1. tetragonal SbGaO2Se [P4mm], ε_biax = -0.75% in the (001) plane: HSE06+BSE median energy of the optical transitions 4.723 eV
2. cubic Pb2YSbO6 [Fm-3m], in the Ba2YSbO6 lattice: G0W0+BSE median energy of the optical transitions 4.774 eV